non-crystalline HfO2 with 6.7 surface OH groups per square nanometer, tetrakis(dimethylamido)hafnium adsorbed on a full inhibitor layer of octylphosphonic acid (bound by OctPO3H2 + OH* → PC8H17O3* + H* + H2O; 5.0 per nm²), lateral cell area: 1.19 nm² by optB88-vdW//r2SCAN+rVV10 (remark: not checked against measurements; one patch of a glass that a learned potential made; the reference layer relaxed to a lower form) -> adsorption energy of the intact molecule, negative when bound -0.83 eV
clean tungsten (110) surface, HfCl4 adsorbed on a full inhibitor layer of aniline (bound by aniline → C6H6N* + ½ H2; 2.7 per nm²), lateral cell area: 1.48 nm² by transition-state theory on rev-vdW-DF2//r2SCAN+rVV10 (remark: not checked against measurements; with estimated vibrations) -> log10 of the molecular desorption rate constant in s⁻¹ at 150 °C 12.2
TiN(111), with a full layer of O in the places of the next N, and H on one O in three, carrying the product of O-H* + MoOCl4 → O-MoOCl3* + HCl, reaction MoOCl3* + H2 → MoHOCl2* + HCl, 0.93 nm² cell by r2SCAN+rVV10 (remark: not checked against measurements; the precursor's own reaction is doubtful; the reference surface relaxed to a lower form) -> saddle-point energy relative to the isolated reactants 0.94 eV, E(adsorbed products) − E(separated reactants) 0.42 eV, ΔE_rxn (separated reactants → separated products) 0.90 eV, energy cost of desorbing the volatile by-product 0.49 eV
clean ruthenium (10-10) surface, tetrakis(dimethylamido)hafnium adsorbed, lateral cell area: 0.92 nm² by transition-state theory on r2SCAN+rVV10 (remark: crowded by its periodic images; its electronic state is in doubt; r2SCAN+rVV10's magnetism here may be an artefact) -> Arrhenius activation energy E_a,des for desorption of the intact molecule, T = 250 °C 4.58 eV, log10 of the prefactor of molecular desorption in s⁻¹ at 250 °C 23.7, log10 of the molecular desorption rate constant in s⁻¹ at 150 °C -30.9, log10 of the molecular desorption rate constant in s⁻¹ at 250 °C -20.5, log10 of the molecular desorption rate constant in s⁻¹ at 350 °C -13.4, log10 of the molecular desorption rate constant in s⁻¹ at 450 °C -8.3
hydroxylated monoclinic ZrO2(-111), with 4.5 bridging OH per nm², carrying the product of Mo(C6H6)2 → Mo(C6H6)* + C6H6, reaction Mo(C6H6)* + H2 → Mo(H2)* + C6H6 (with the co-reactant's H-H bond parted), lateral cell area: 1.33 nm² by r2SCAN+rVV10 (remark: not checked against measurements; the precursor's own reaction is doubtful) -> ΔE_rxn (separated reactants → separated products) 2.23 eV, ΔE_r for non-interacting reactants going to non-interacting products, with the surface annealed 1.76 eV
clean copper (111) surface, reaction Ru(chd)(CO)3 → Ru(chd)(CO)2* + CO* (Ru(chd)(CO)3 = tricarbonyl(1,3-cyclohexadiene)ruthenium) at a full inhibitor layer of butanethiol (bound by BuSH → C4H9S* + ½ H2; 6.1 per nm²), lateral cell area: 1.48 nm² by r2SCAN+rVV10 (remark: not checked against measurements; a surface atom is drawn up, over an unknown barrier; from a constrained structure, not a true saddle) -> saddle-point energy relative to the isolated reactants 4.27 eV, surface reaction barrier starting from the adsorbed state 4.64 eV, increase in TS energy caused by the inhibitor, relative to the uninhibited surface, each at its best site 5.32 eV
clean molybdenum (110) surface, reaction Al(iBu)3 → Al(iBu)2* + iBu* (Al(iBu)3 = triisobutylaluminium) at a full inhibitor layer of butanethiol (bound by BuSH → C4H9S* + ½ H2; 5.9 per nm²), in-plane cell area 1.54 nm², pressure of the gas 10 Pa by transition-state theory on rev-vdW-DF2//r2SCAN+rVV10 (remark: not checked against measurements; a surface atom is drawn up, over an unknown barrier; from a constrained structure, not a true saddle; its electronic state is in doubt; the inhibitors move aside, over an unknown barrier; with estimated vibrations) -> base-10 logarithm of the unimolecular rate constant from the adsorbed state in s⁻¹ at 250 °C -68.5
bare WC(0001), ending in W, reaction Hf(NMe2)4 → Hf(NMe2)3* + NMe2* (Hf(NMe2)4 = tetrakis(dimethylamido)hafnium) at a full inhibitor layer of aniline (bound by aniline → C6H6N* + ½ H2; 3.4 per nm²), 0.88 nm² cell by r2SCAN+rVV10 (remark: not checked against measurements; from a constrained structure, not a true saddle; the layer has a lower form) -> saddle-point energy relative to the isolated reactants 5.69 eV, increase in TS energy caused by the inhibitor, relative to the uninhibited surface, each at its best site 8.74 eV
Si(110), with one H on each top Si atom, reaction Si-H* + MoCl5 → Si-MoCl4* + HCl, 1.25 nm² cell, gas at 10 Pa by transition-state theory on HSE06-D3(BJ)//r2SCAN+rVV10 (remark: r2SCAN+rVV10 missed its lab check on sticking probabilities; a spin crossing wasn't calculated; its electronic state is in doubt) -> Arrhenius activation energy for reaction from the adsorbed state (250 °C) 0.64 eV, base-10 logarithm of the unimolecular rate constant from the adsorbed state in s⁻¹ at 250 °C 8.9, base-10 logarithm of the reactive sticking coefficient, 250 °C -4.5
non-crystalline SiO2 with 4.1 surface OH groups per square nanometer, reaction O-[C3H9Si]* + Mo(MeCp)(CO)2(NO) → O-Mo(CO)2(NO)* + [C3H9Si]MeCp (Mo(MeCp)(CO)2(NO) = dicarbonyl(methylcyclopentadienyl)(nitrosyl)molybdenum) at a full inhibitor layer of (dimethylamino)trimethylsilane (bound by SiMe3(NMe2) + H* → SiC3H9* + C2H7N; 2.8 per nm²), less one molecule per cell,, in-plane cell area 1.45 nm², pressure of the gas 10 Pa by transition-state theory on r2SCAN+rVV10 (remark: not checked against measurements; a higher saddle may lie on the way; an unconfirmed saddle; one patch of a glass that a learned potential made; the slab has a lower form; with estimated vibrations) -> log10 of the prefactor of the reaction from the adsorbed state in s⁻¹ at 250 °C 12.8, base-10 logarithm of the unimolecular rate constant from the adsorbed state in s⁻¹ at 250 °C -21.5
bare Pt(111), reaction Ru(tmm)(CO)3 → C7H5O3Ru* + H* (by C-H scission; Ru(tmm)(CO)3 = tricarbonyl(trimethylenemethane)ruthenium) at a full inhibitor layer of butylphosphonic acid (bound by BuPO3H2 → PC4H10O3* + ½ H2; 4.8 per nm²), less one molecule per cell,, 1.67 nm² cell by r2SCAN+rVV10 (remark: an unconfirmed saddle; the reference layer relaxed to a lower form) -> net Bader charge of the reacting C atom at the TS -0.23 e, net Bader charge of the reacting H atom at the TS 0.05 e
amorphous Si3N4 with 4.3 NH2 and 4.3 NH per nm², reaction [C6H5O]* + Ru(EtCp)2 → EtCp* + [C6H5O]Ru(EtCp) (Ru(EtCp)2 = bis(ethylcyclopentadienyl)ruthenium) at a full inhibitor layer of phenol (bound by phenol → C6H5O* + H*; 1.7 per nm²), 1.16 nm² cell by optB88-vdW//r2SCAN+rVV10 (remark: not checked against measurements; from a constrained structure, not a true saddle; its edge-sharing tetrahedra may be unusually reactive; one patch of a glass that a learned potential made; the slab has a lower form) -> saddle-point energy relative to the isolated reactants 4.16 eV, surface reaction barrier starting from the adsorbed state 5.48 eV
OH/H-terminated Si0.5Ge0.5(100) (Si-OH and Ge-H on every dimer, alternating from side to side along the row), reaction Ru(tmm)(CO)3 → Ru(tmm)(CO)2* + CO (Ru(tmm)(CO)3 = tricarbonyl(trimethylenemethane)ruthenium), in-plane cell area 1.22 nm², pressure of the gas 10 Pa by transition-state theory on rev-vdW-DF2//r2SCAN+rVV10 (remark: this method missed its lab check on sticking probabilities; one random arrangement of the alloy; with estimated vibrations) -> log10 of the net rate per site in s⁻¹ at 150 °C, ignoring competing reactions -15.0, log10 of the net rate per site in s⁻¹ at 250 °C, ignoring competing reactions -12.5, log10 of the net rate per site in s⁻¹ at 350 °C, ignoring competing reactions -10.7, log10 of the net rate per site in s⁻¹ at 450 °C, ignoring competing reactions -9.4
amorphous Al2O3 with 7.2 OH per nm², bis(acetylacetonato)dicarbonylruthenium adsorbed, 2.22 nm² cell by transition-state theory on optB88-vdW//r2SCAN+rVV10 (remark: not checked against measurements; one patch of a glass that a learned potential made; the slab has a lower form) -> Arrhenius activation energy E_a,des for desorption of the intact molecule, T = 250 °C 1.56 eV, log10 of the molecular desorption rate constant in s⁻¹ at 150 °C 2.4, log10 of the molecular desorption rate constant in s⁻¹ at 250 °C 6.0, log10 of the molecular desorption rate constant in s⁻¹ at 350 °C 8.4, log10 of the molecular desorption rate constant in s⁻¹ at 450 °C 10.1
wurtzite CoO(0001) with 5.7 bridging OH per nm² (a model of cobalt's native oxide), carrying the product of RuCp2 → C10H9Ru* + H* (by C-H scission, and then H2O leaves to the gas, taking the surface's OH with it), H2 adsorbed, in-plane cell area 1.40 nm², pressure of the gas 10 Pa by transition-state theory on r2SCAN+rVV10 (remark: not checked against measurements; the precursor's own reaction is doubtful) -> lg θ_eq for molecular adsorption at 250 °C, with no reactions considered -7.6
clean distorted cubic-phase TaN(100), MoOCl4 adsorbed, lateral cell area: 1.54 nm² by optB88-vdW//r2SCAN+rVV10 (remark: not checked against measurements; a bond of the adsorbed molecule is much longer than in the gas; a structure isn't fully relaxed; its electronic state is in doubt; the ideal slab's distortion is peculiar to this cell) -> adsorption energy of the intact molecule, negative when bound -6.91 eV
4H-SiC(0001), with one H on each top Si atom, reaction Ru(dmbd)(CO)3 → Ru(dmbd)(CO)2* + CO (Ru(dmbd)(CO)3 = tricarbonyl(2,3-dimethylbutadiene)ruthenium), 0.98 nm² cell, gas at 10 Pa by transition-state theory on ωB97M-V//r2SCAN+rVV10 (remark: r2SCAN+rVV10 missed its lab check on sticking probabilities; on the hexagonally stacked one of this polytype's two terraces) -> log10 of the net rate per site in s⁻¹ at 150 °C, ignoring competing reactions -12.7, log10 of the net rate per site in s⁻¹ at 250 °C, ignoring competing reactions -10.3, log10 of the net rate per site in s⁻¹ at 350 °C, ignoring competing reactions -8.6, log10 of the net rate per site in s⁻¹ at 450 °C, ignoring competing reactions -7.4